formula  space group  system  theory  remark  result
MnS₂  R3̄m, No. 166  2D form, layer count 3  rev-vdW-DF2  -  density of states within about 0.2 eV of the Fermi level 0.455 states/eV per atom; spin polarisation near the Fermi level -15.53 %; largest spin moment on one atom 2.720 μB
La3Mn2N5  Immm  -  PBEsol+SOC  not the ground state  density of states within about 0.2 eV of the Fermi level 0.538 states/eV per atom; largest spin moment on one atom 1.864 μB; largest orbital moment on one atom, in size 0.023 μB
(110) MgRuCoSi surface  F4̄3m, No. 216  slab thickness = 8.2 Å  DFT (r2SCAN)  -  density of states within about 0.2 eV of the Fermi level 0.729 states/eV per atom
(100) Mg₄LaIr₂ surface  P4₂/mnm, No. 136  slab thickness = 8.4 Å  BEEF-vdW  -  density of states within about 0.2 eV of the Fermi level 0.382 states/eV per atom
MoRh2Cu  I4/mmm  (100) surface, 7.7 Å film  DFT (PBEsol)  -  density of states within about 0.2 eV of the Fermi level 1.098 states/eV per atom
Ga  Cmcm  (010) surface, 8.0 Å film  hybrid DFT (HSE06)  -  density of states within about 0.2 eV of the Fermi level 0.397 states/eV per atom
Pd4Au3In2  C2/m  -  hybrid DFT (HSE06)  -  density of states within about 0.2 eV of the Fermi level 0.243 states/eV per atom
(010) W₄Mo₄Cr surface  Fmmm, No. 69  slab thickness = 18.7 Å  DFT (r2SCAN)  -  density of states within about 0.2 eV of the Fermi level 0.611 states/eV per atom